{"formula": "orthorhombic Ir2Si", "sg": "Pnma, #62", "case": "(100) surface, film 7.9 angstroms in thickness", "xc": "LDA", "remark": "doubtful: it includes the strain energy of another functional's geometry", "γ_surf [J/m^2]": 3.12}
{"formula": "tetragonal Y2ScAs2", "sg": "P4/mbm, #127", "case": "substitutional Sb on the As site (Sb_As), 1 out of 12", "xc": "r²SCAN", "substitution energy E_sub [eV]": 0.98}